DFT results

crystal & space group & system & functional & excess volume per unit fault area, ΔV/A [Å] \\
\hline
cubic carbon & Fd$\bar{3}$m & CTB on (111), ε$_∥$ = −2% (biaxial, in-plane, tension positive) & r²SCAN & 0.024 \\